{"formula": "Mg₂Zn₃S₃Te₂", "sg": "R3m, no. 160", "xc": "DFT-PBEsol", "ΔEf [eV per atom]": -0.8}
{"formula": "K₂Na₂Cu₄Te₃Se", "sg": "Cm, no. 8", "xc": "PET-OMAD-S+D3(BJ) (machine-learned potential)", "ΔEf [eV per atom]": -0.5}